When one Xe atom in fluorinated silica glass (SiOF) at 7 at.% F (simulated as Si$_{36}$F$_{8}$O$_{68}$) (static structure, most stable location in one simulation box, center-to-nearest-atom distance in undisturbed glass: 3.61 Å, shortest contact: Xe···F 3.64 Å) is calculated with r²SCAN+rVV10 (remark: the glass is a bond-switching model), the harmonic wavenumber ν̃ of the highest-frequency guest mode in a rigid glass matrix is 40 cm⁻¹, the ω$_{harm}$ of the guest (2nd highest mode, fixed host) is 20 cm⁻¹ and the ω$_{harm}$ of the guest (3rd highest mode, fixed host) is 10 cm⁻¹.
We ran r²SCAN+rVV10 on one He atom in a-SiCN:H with 39 at.% H (modeled as Si$_{36}$N$_{22}$C$_{28}$H$_{54}$) (static structure, most stable location in one simulation box, center-to-nearest-atom distance in undisturbed glass: 2.82 Å, shortest contact: He···H 2.82 Å) (remark: the glass is a bond-switching model) and found that its harmonic wavenumber ν̃ of the highest-frequency guest mode in a rigid glass matrix is 100 cm⁻¹ and its ω$_{harm}$ of the guest (2nd highest mode, fixed host) is 70 cm⁻¹.
When one Cl2 molecule in low-density a-SiO$_{2}$ (static structure, most stable location in one simulation box, center-to-nearest-atom distance in undisturbed glass: 3.26 Å, shortest contact: Cl···O 2.95 Å) is calculated with r²SCAN+rVV10 (remark: the glass is a bond-switching model), the harmonic wavenumber ν̃ of the highest-frequency guest mode in a rigid glass matrix is 540 cm⁻¹, the ω$_{harm}$ of the guest (2nd highest mode, fixed host) is 110 cm⁻¹, the ω$_{harm}$ of the guest (3rd highest mode, fixed host) is 70 cm⁻¹, the harmonic wavenumber ν̃ of the 4th highest guest mode in a rigid glass matrix is 60 cm⁻¹, the harmonic wavenumber ν̃ of the 5th highest guest mode in a rigid glass matrix is 40 cm⁻¹ and the harmonic wavenumber ν̃ of the 6th highest guest mode in a rigid glass matrix is 30 cm⁻¹.
We ran r²SCAN+rVV10 on one Kr atom in amorphous silicon oxycarbide with 9% C and no H (modelled as Si42C10O64) (at one cell's lowest site, centred 3.49 Å from the nearest atom of the undisturbed glass, closest contact Kr to O 3.49 Å, at rest) (remark: the glass is a bond-switching model) and found that its harmonic wavenumber ν̃ of the highest-frequency guest mode in a rigid glass matrix is 50 cm⁻¹, its ω$_{harm}$ of the guest (2nd highest mode, fixed host) is 30 cm⁻¹ and its ω$_{harm}$ of the guest (3rd highest mode, fixed host) is 20 cm⁻¹.
We ran r²SCAN+rVV10 on one N2 molecule in amorphous SiOCN with 11 at.% H (Si$_{40}$O$_{40}$N$_{18}$C$_{10}$H$_{14}$ model) (static structure, most stable location in one simulation box, center-to-nearest-atom distance in undisturbed glass: 3.18 Å, shortest contact: N···H 2.84 Å) (remark: the glass is a bond-switching model; for the intact gas, which may also react with the glass) and found that its harmonic wavenumber ν̃ of the highest-frequency guest mode in a rigid glass matrix is 2500 cm⁻¹, its ω$_{harm}$ of the guest (2nd highest mode, fixed host) is 90 cm⁻¹, its ω$_{harm}$ of the guest (3rd highest mode, fixed host) is 70 cm⁻¹, its harmonic wavenumber ν̃ of the 4th highest guest mode in a rigid glass matrix is 70 cm⁻¹ and its harmonic wavenumber ν̃ of the 5th highest guest mode in a rigid glass matrix is 50 cm⁻¹.
When one H2O molecule in a-Al$_{3}$O$_{3}$N (static structure, most stable location in one simulation box, center-to-nearest-atom distance in undisturbed glass: 2.11 Å, shortest contact: H···O 1.58 Å) is calculated with r²SCAN+rVV10 (remark: a learned potential made the glass; for the intact gas, which may also react with the glass), the harmonic wavenumber ν̃ of the highest-frequency guest mode in a rigid glass matrix is 3500 cm⁻¹, the ω$_{harm}$ of the guest (2nd highest mode, fixed host) is 2870 cm⁻¹, the ω$_{harm}$ of the guest (3rd highest mode, fixed host) is 1650 cm⁻¹, the harmonic wavenumber ν̃ of the 4th highest guest mode in a rigid glass matrix is 950 cm⁻¹, the harmonic wavenumber ν̃ of the 5th highest guest mode in a rigid glass matrix is 770 cm⁻¹ and the harmonic wavenumber ν̃ of the 6th highest guest mode in a rigid glass matrix is 650 cm⁻¹.
When one H2O molecule in a-AlN (static structure, most stable location in one simulation box, center-to-nearest-atom distance in undisturbed glass: 2.15 Å, shortest contact: H···N 1.44 Å) is calculated with r²SCAN+rVV10 (remark: a learned potential made the glass; for the intact gas, which may also react with the glass), the harmonic wavenumber ν̃ of the highest-frequency guest mode in a rigid glass matrix is 3330 cm⁻¹, the ω$_{harm}$ of the guest (2nd highest mode, fixed host) is 1790 cm⁻¹, the ω$_{harm}$ of the guest (3rd highest mode, fixed host) is 1280 cm⁻¹, the harmonic wavenumber ν̃ of the 4th highest guest mode in a rigid glass matrix is 1200 cm⁻¹, the harmonic wavenumber ν̃ of the 5th highest guest mode in a rigid glass matrix is 910 cm⁻¹ and the harmonic wavenumber ν̃ of the 6th highest guest mode in a rigid glass matrix is 820 cm⁻¹.
We ran r²SCAN+rVV10 on one Kr atom in amorphous Si4O5N2 (at one cell's bottleneck, in a ring of 7 Si, 3 N and 4 O atoms, centred 2.1 Å from the nearest atom of the undisturbed glass, closest contact Kr to O 2.56 Å, at the transition state) (remark: a learned potential made the glass) and found that its harmonic wavenumber ν̃ of the highest-frequency guest mode in a rigid glass matrix is 240 cm⁻¹ and its ω$_{harm}$ of the guest (2nd highest mode, fixed host) is 140 cm⁻¹.